Calculated properties

the reaction MoCl4* → MoCl3* + Cl* on Mo(110) precovered with 7.1 NH per nm², 1.12 nm² cell / RPBE//rev-vdW-DF2 (remark: the layer rearranges into a higher form than its reference, and a lower one may exist; it may split as it lands; the layer has a lower arrangement that the search missed; the barrier may be far too high, as the path may not begin at the reactant's lowest pose; the search may have missed a lower arrangement of the layer) / forward barrier Ea,fwd, referenced to the adsorbed reactant: 0.61 eV
C₂H₅(ads) → CH₃CH(ads) + H(ads) on the Ru(101̄5) surface / r2SCAN+rVV10//rev-vdW-DF2 (remark: the same calculation in rev-vdW-DF2 missed its lab check) / forward barrier Ea,fwd, referenced to the adsorbed reactant: 0.48 eV